Calculated properties

Compound; Symmetry; Theory; Result
YSc2Ga3N6; C2/m; PET-OMAD-S (machine-learned potential); formation energy -0.95 eV/atom
AgLaW2Se8; I-4; DFT-PBEsol; "density 6.677 g/cm³; mean distance to the nearest neighbour 2.429 Å; lattice constant a 6.280 Å; lattice constant c 15.72 Å; mean distance from the Ag site to its 8 nearest neighbours 2.979 Å"